First-principles data

Mn3HgSe2Te2 in P3m1 by AM05 (remark: not the ground state) -> density of states within about 0.2 eV of the Fermi energy 0.337 states/eV per atom, spin polarisation near the Fermi level -74.13 %, largest local magnetic moment (spin contribution) 4.328 μB
MnPt2 in Immm, on the lattice of VPt2 by HSE -> computed band gap 0.00 eV
Na2PbCdCl6 in R3, +1.5% uniaxial strain along [1-100], other dimensions held by r²SCAN -> strain energy per atom 0.746 meV atom⁻¹, uniaxial normal stress (compression negative) 0.596 GPa
Zn2Sb2O7 in C2/m by Hartree-Fock -> modulus of rigidity (Hill average) 36.39 GPa, Young's modulus (Voigt–Reuss–Hill average) 97.25 GPa, Poisson's ratio (Voigt–Reuss–Hill average) 0.336, longitudinal wave speed c_L in a polycrystal 5.393 km s⁻¹, isotropic aggregate V_S 2.680 km s⁻¹
Zn2Ga2O5 in R3m by MACE-MPA-0 (machine-learned potential) -> ΔH_f -1.77 eV atom⁻¹
ZrTiVS6 in P3m1, keeping the ZrTiSnS6 lattice by DFT-LDA -> magnetic moment per atom 0.11 Bohr magnetons per atom
YAlSbAsO8 in I-4m2 by r²SCAN -> computed band gap 2.29 eV
Cs2AuAs in Cmcm, +1.5% (001) biaxial strain by PET-MAD-S 1.6 (machine-learned potential) -> average volume per atom 37.7 Å3/atom
CdRhNiHg in F-43m by HSE (remark: without LO-TO splitting) -> ω_max(Γ) 186 1/cm
HfFe2Pd9 in P-3m1 by MACE-MPA-0 (machine-learned potential) (remark: not the ground state) -> average volume per atom 15.4 Å3/atom
Mn2AlSi in P4/mmm by AM05 -> magnetic moment per atom 0.63 Bohr magnetons per atom
ordered Cd0.2Zn0.8Se in R3m, -0.75% (0001) biaxial strain by Stillinger-Weber (force field) (remark: without LO-TO splitting) -> ω_max(Γ) 334 1/cm